r²SCAN on HSE06 geometries predicts that the C–vacancy complex (CN–VN) in BN (space group F-43m) (charge -1, spin 1/2, about Cs symmetry, nucleus: B with 3 N at 1.53 to 1.60 Å, with the most spin) (remark: in a test radical the isotropic part was over 25% off the all-electron value) has an isotropic hyperfine parameter a for ¹¹B of 228 MHz and a ¹¹B anisotropic hyperfine constant b (A∥ = a + 2b) of 21.7 MHz.